Calculations on the reaction CH3C(CH2)CH3* → CH3C(CH2)CH2* + H* on Al/Rh-terminated RhAl(110) with RPBE//rev-vdW-DF2 (remark: not checked against measurements) yield a reaction energy with each species adsorbed separately of 0.05 eV. Calculations on MoF₂* → MoF* + F* on Mo(110) precovered with 10.7 C/nm² (supercell area of 1.12 nm²) with rev-vdW-DF2 (remark: this method puts whole depositions too far uphill; the surface itself rearranges; the layer rearranges into a higher form than its reference, and a lower one may exist; the layer rearranges into a lower form than its reference; the layer has a lower arrangement that the search missed; may include a further rebuilding of the surface) yield a reaction energy with each species adsorbed separately of 0.48 eV. With rev-vdW-DF2, we obtain for *BCl₃ → *BCl₂ + *Cl over Co(0001) (remark: not checked against measurements) a reaction energy with each species adsorbed separately of -0.55 eV. Calculations on the reaction N-H* + MoCl5 → N-MoCl4* + HCl at a full inhibitor layer of dichlorodimethylsilane (bound by SiMe2Cl2 + H* → SiC2H6Cl* + HCl; 2.6 per nm²) on amorphous Si₃N₄ with surface densities of 4.3 NH₂ and 4.3 NH per nm² (surface cell area 1.16 nm²) with HSE06-D3(BJ)//r2SCAN+rVV10 (remark: not checked against measurements; its edge-sharing tetrahedra may be unusually reactive; one patch of a glass that a learned potential made; the slab has a lower form) yield an overall reaction energy, separated reactants to separated products of -0.54 eV. Calculations on CH₂* → CH* + H* on the Mo/Si-terminated (110) surface of tetragonal MoSi₂ with rev-vdW-DF2 (remark: not checked against measurements) yield a reaction energy with each species adsorbed separately of -0.51 eV. Calculations on the reaction MoF6 → MoF5* + F* (with one of the surface's O pulled off it and onto the Mo in the product's settled form) on a-HfO₂ with 6.7 F/nm² (surface cell area 1.19 nm²) with r2SCAN+rVV10 (remark: not checked against measurements; one patch of a glass that a learned potential made; the slab has a lower form) yield a reaction energy from the separated reactants to the adsorbed products, with the surface annealed of -2.40 eV. With r2SCAN+rVV10, we obtain for the reaction Al-O + H2O → Al-OH + H-O of one molecule with one Al-O bond in amorphous Al3O3N (lowest found in a search over such bonds) (remark: this method missed its lab check on reaction energies; a learned potential made the glass; the search is unsure in glasses with a metal) an energy of reaction from the separated gas molecule and glass, negative when energetically favored of -1.03 eV. With rev-vdW-DF2, we obtain for the reaction cod* + O* → cyclo[CCH2CH2CHCHCH2CH2CH]* + OH* on Ir(211) (cod: 1,5-cyclooctadiene) (remark: not checked against measurements) a reaction energy with each species adsorbed separately of -0.13 eV. Calculations on the surface step WCl* + H* → W* + HCl* on a W(110) surface with optB88-vdW//rev-vdW-DF2 (remark: this method puts whole depositions too far uphill) yield a reaction energy with each species adsorbed separately of 2.35 eV. Calculations on SiBr₂CH₃* → SiBrCH₃* + Br* on Si-terminated TiSi(210) (b < c < a) with optB88-vdW//rev-vdW-DF2 (remark: not checked against measurements) yield a reaction energy with each species adsorbed separately of -0.01 eV. With r2SCAN+rVV10, we obtain for the reaction O-Hf(NEtMe)3* + OH → O-Hf(NEtMe)2(NMeCHMe)* + H2O (hydrogen abstraction by a radical; following O-H* + Hf(NEtMe)4 → O-Hf(NEtMe)3* + HNEtMe; the grafted Hf is bonded to one O and one OH of the surface) on α-cristobalite SiO2(101) with 4.9 single silanols per nm² (1.63 nm² cell) (remark: not checked against measurements) a reaction energy ΔE, separated reactants → separated products of -1.32 eV. With r2SCAN+rVV10//rev-vdW-DF2, we obtain for *CF₄ → *CF₃ + *F over Rh(111) (remark: not checked against measurements; the slab's lower magnetic state isn't used) a reaction energy with each species adsorbed separately of -0.36 eV. With HSE06-D3(BJ)//r2SCAN+rVV10, we obtain for the reaction MoO2Cl2 → MoO2Cl* + Cl* on (0001) surface of wurtzite CoO bearing 5.7 bridging OH groups per square nanometre, representing cobalt native oxide (surface cell area 1.40 nm²) (remark: not checked against measurements; other bonds change too) a reaction energy with the products still adsorbed, referenced to the separated reactants of -3.25 eV. With rev-vdW-DF2//r2SCAN+rVV10, we obtain for the reaction H* + H* → H2(g) (recombinative desorption) at the two atoms of one dimer (Si-H and Si-H) on H-covered Si(001)-2×1, with one Ge atom just under the site (2.36 nm² supercell) (remark: not checked against measurements) an E_rxn to fully separated products of 1.94 eV, a ΔE_rxn (adsorbed products, before desorption) of 1.89 eV and a desorption energy of the gaseous product of 0.06 eV. Calculations on the reaction Hf-N + NH3 → Hf-NH2 + H-N of one molecule with one Hf-N bond in Hf₂Si₂O₅N₂ glass (at one 2.01 Å bond picked for a low transition state and for a low product, with the attacked Hf bonded to 4 O and 2 N, and the leaving N to 2 Si and 1 Hf at angles of 121° and 138° to the bond) with r2SCAN+rVV10 (remark: this method missed its lab check on reaction energies; a learned potential made the glass; other bonds change too; the search is unsure in glasses with a metal; the attacked bond doesn't fully break) yield an energy of reaction from the separated gas molecule and glass, negative when energetically favored of -1.53 eV. With rev-vdW-DF2, we obtain for the reaction SiBr2I2* → SiBr2I* + I* on Si-terminated Mo3Si(110) (remark: not checked against measurements) a reaction energy with each species adsorbed separately of -0.47 eV. Calculations on the reaction SiClF* → SiF* + Cl* on Si-terminated TaSi2(10-12) with RPBE//rev-vdW-DF2 (remark: not checked against measurements) yield a reaction energy with each species adsorbed separately of -0.40 eV. Calculations on the reaction Si-H + HBr → Si-Br + H2 of one molecule with one Si-H bond in SiN:H (amorphous, H content 20 at.%, model Si₄₄N₆₂H₂₆) (cleavage of one typical 1.48 Å bond between the attacked Si (bonded to 1 H, 3 N) and H (bonded to 1 Si)) with PBE0-D3(BJ) on r2SCAN+rVV10 geometries (remark: the same calculation in r2SCAN+rVV10 missed its lab check on reaction energies; the glass is a bond-switching model) yield a ΔEr (free gas + empty glass → reacted glass + free gaseous byproduct, < 0 if favorable) of -0.25 eV. With r2SCAN on r2SCAN+rVV10 geometries, we obtain for the reaction Si-CH3 + HBr → Si-Br + CH4 of one molecule with one Si-CH3 bond in amorphous SiCN:H with a hydrogen content of 39 at.% (simulation cell Si₃₆N₂₂C₂₈H₅₄) (attack at the Si of one SiN1C3 unit, 1.88 Å bond picked for low saddle-point energy, leaving C attached to 3 H and 1 Si at 106°, 112° and 116° to this bond) (remark: the same calculation in r2SCAN+rVV10 missed its lab check on reaction energies; the glass is a bond-switching model) a ΔEr (free gas + empty glass → reacted glass + free gaseous byproduct, < 0 if favorable) of -1.09 eV. Calculations on the etch step HF(g) → F (on 1 Ga) + H (on 1 O) (HF splitting its H-F bond, starting over Ga and O) on β-Ga₂O₃(010) (clean surface) (cell area 1.37 nm²) with r2SCAN+rVV10 (remark: not checked against measurements; the surface is metastable, as it has a lower form) yield an energy change on forming the product from the separated reactants of -2.20 eV and an energy of the same dissociation (from the separated reactants to its lowest product found, which may be bonded otherwise than in the equation) of -2.51 eV. Calculations on the reaction H* + H* → H2(g) (recombinative desorption) at neighbouring atoms of two dimers in one row (Si-H and Si-H) on Si(001)-(2×1):H with one As atom at the nearest non-bonded equivalent top-layer site to the reaction site (As not H-terminated, 2.36 nm² slab cell) with HSE06-D3(BJ)//r2SCAN+rVV10 (remark: not checked against measurements) yield an E_rxn to fully separated products of 2.33 eV, a ΔE_rxn (adsorbed products, before desorption) of 2.25 eV and a desorption energy of the gaseous product of 0.08 eV. Calculations on the reaction MoCl5 → MoCl4* + Cl* at a full inhibitor layer of bis(dimethylamino)dimethylsilane (bound by SiMe2(NMe2)2 + 2 H* → SiC4H13N* + C2H7N; 2.0 per nm²) on amorphous WO₃ with an OH density of 4.1 nm⁻², as a model of native W oxide (surface cell area 1.46 nm²) with rev-vdW-DF2//r2SCAN+rVV10 (remark: not checked against measurements; a product has no bond to the surface, and might desorb; one patch of a glass that a learned potential made; other bonds change too; the reference layer relaxed to a lower form) yield a reaction energy with the products still adsorbed, referenced to the separated reactants of -1.01 eV. With r2SCAN+rVV10//rev-vdW-DF2, we obtain for the decomposition TiBr₂* → TiBr* + Br* over Al-terminated γ-TiAl(110) (remark: this method puts whole depositions too far uphill; the energy of spin polarization is rev-vdW-DF2's; the slab's lower magnetic state isn't used) a reaction energy with each species adsorbed separately of 0.85 eV. Calculations on the reaction O-H* + SiCl4 → O-SiCl3* + HCl on amorphous Si₂N₂O surface terminated with 1.7 NH₂, 3.4 OH and 3.4 NH groups per nm² (surface cell area 1.18 nm²) with optB88-vdW//r2SCAN+rVV10 (remark: not checked against measurements; its edge-sharing tetrahedra may be unusually reactive; one patch of a glass that a learned potential made; the slab has a lower form) yield a reaction energy with the products still adsorbed, referenced to the separated reactants of -0.70 eV, an overall reaction energy, separated reactants to separated products of -0.69 eV and a desorption energy of the gaseous by-product of 0.01 eV.